Simulation summary

Crystal & Symmetry & Case & Functional & Result & experiment \\
\hline
TiTa2Nb3N6 & P3m1 & - & PBEsol & energy of formation -1.4 eV/atom & - \\
monoclinic silver metaborate & C2/m, monoclinic & - & r2SCAN & static permittivity 7 & - \\
orthorhombic Ge2Si & Imm2, orthorhombic & uniaxial strain ∥ [001]: -3% & GFN1-xTB (tight binding) & volume 23 Å³/atom & - \\
cubic SnTi3 & Pm-3m, cubic & (001) plane strained biaxially by +1.6%, remaining dimensions unchanged & r²SCAN+SOC & density of states within about 0.2 eV of the Fermi level 1.292 states/eV per atom; mean Fermi velocity 2.053 10⁵ m/s; energy relative to the unstrained cell 6.950 meV/atom; mean in-plane stress, positive in tension 3.791 GPa & - \\
rhombohedral CuCaF6 & R-3, rhombohedral & (0001)-plane biaxial strain: -0.8% & HSE06 & net moment 0.1 μB/atom & - \\
tetragonal AlGaIr2 & P4/mmm, tetragonal & - & BEEF-vdW & density of states within about 0.2 eV of the Fermi level 0.435 states/eV per atom; mean Fermi velocity 3.390 10⁵ m/s; shear modulus (Hill average) 56.31 GPa; Young's modulus (Hill average) 155.4 GPa; elastic constant C11 272.0 GPa; elastic constant C12 175.5 GPa & - \\
hexagonal Cu2Ni3Ba & P6/mmm, hexagonal & - & PBEsol & resistivity times mean free path, ρλ (in the basal plane) 18.32 10⁻¹⁶ Ω m²; Poisson's ratio (Hill average) 0.308; longitudinal speed of sound in a polycrystal 4.666 km/s; transverse speed of sound in a polycrystal 2.457 km/s; elastic Debye temperature 332.5 K & - \\
InGa5PBi5 & P3m1 & - & PBEsol & elastic constant C33 91.77 GPa; elastic constant C44 17.30 GPa; Poisson's ratio (Hill average) 0.303; longitudinal speed of sound in a polycrystal 3.169 km/s; transverse speed of sound in a polycrystal 1.685 km/s; elastic Debye temperature 179.3 K & - \\
rhombohedral SnPb & R-3m, rhombohedral & - & TPSS & density of states within about 0.2 eV of the Fermi level 0.189 states/eV per atom & - \\
monoclinic nickel gallium sulfide & C2/m, monoclinic & uniaxial strain ∥ [010]: -1.5% & optB88-vdW+U & largest spin moment on one atom 1.581 μB & - \\
trigonal MnBaKCsBr6 & P3m1, trigonal & - & B1WC & calculated band gap 4.1 eV & - \\
hexagonal IrLa & P6_3/mmc, hexagonal & - & PBEsol & resistivity from phonons at 300 K (in the basal plane) 17.29 μΩ cm; resistivity from phonons at 300 K (along c) 16.82 μΩ cm; electron-phonon coupling constant λ 0.168; electrons' mean free path at 300 K 16.27 nm & - \\
zincblende aluminum antimonide & - & (110)-plane biaxial strain: -0.75% & HSE06 & calculated band gap 1.7 eV & unstrained AlSb (cubic, F-43m): band gap 1.62 eV (298 K) \\
tetragonal AgCu2Nb & P4/mmm, tetragonal & - & WC & energy of formation 0.1 eV/atom & - \\
tetragonal SnSc2Mg & P4/mmm, tetragonal & - & r2SCAN & bulk modulus 67 GPa & - \\
monoclinic Cu2RbCs3P2 & Pm, monoclinic & - & HSE06 & calculated smallest direct gap 1.685 eV & - \\
CaCoAgGe2 & F222 & - & PET-OMat-S (machine-learned potential) & highest zone-centre vibration of the computed cell 226.2 cm⁻¹ & - \\
tetragonal Rh4ZrHfMg2 & P4/mmm, tetragonal & - & PET-MAD-S 1.6 (machine-learned potential) & shear modulus (Hill average) 69.90 GPa; Young's modulus (Hill average) 182.7 GPa; elastic constant C11 255.0 GPa; elastic constant C12 98.54 GPa; elastic constant C13 119.3 GPa; elastic constant C33 236.2 GPa & - \\
monoclinic Ga6InP4Sb3 & Cm, monoclinic & same cell size and shape as InGa6As4Sb3 & HSE06 & calculated smallest direct gap 0.346 eV & - \\
monoclinic PtNb3Ta & Cm, monoclinic & - & PBEsol & density of states within about 0.4 eV of the Fermi level 0.833 states/eV per atom; shear modulus (Hill average) 77.87 GPa; Young's modulus (Hill average) 208.4 GPa; highest zone-centre vibration of the computed cell 249.6 cm⁻¹; energy of mixing from Ta4Pt and Nb4Pt in the I4/m structure -1.479 meV/atom; Poisson's ratio (Hill average) 0.338 & - \\
Au2ZnSiO4 & I-4 & - & SevenNet-l3i5 (machine-learned potential) & energy of formation -1.1 eV/atom & - \\
BeMgSe2 & P-4m2 & - & MACE-MPA-0 (machine-learned potential) & shear modulus (Hill average) 26.99 GPa; Young's modulus (Hill average) 70.13 GPa; elastic constant C11 102.2 GPa; elastic constant C12 21.03 GPa; elastic constant C13 45.86 GPa; elastic constant C33 96.35 GPa & - \\
cubic VHf3C4 & Pm-3m, cubic & - & PBEsol & density of states within about 0.2 eV of the Fermi level 0.325 states/eV per atom; shear modulus (Hill average) 190.2 GPa; Young's modulus (Hill average) 458.6 GPa; elastic constant C11 553.0 GPa; elastic constant C12 112.6 GPa; elastic constant C44 172.5 GPa & - \\
monoclinic MnMg2I6 & C2/m, monoclinic & - & r²SCAN+rVV10 & largest spin moment on one atom 4.635 μB & - \\